* zirconium tin sulfide (Zr4SnS8) in R-3m, Bi_Zr center (site 1 of 2), 1-in-8 replacement: HSE06 electronic density of states near the Fermi level (within about 0.4 eV) 0.300 states/eV per atom
* MnGe4Se5(100) in I4, 8.7 Å thin film: PBEsol ionization potential 4.13 eV
* Cu2CdSnS3Se in Cm: HISS (remark: doubtful) computed maximum gap around the Fermi energy 1.432 eV
* CsTiSeS2 in P-1, (110) surface, 10.3 Å film: LDA computed direct band gap 0.286 eV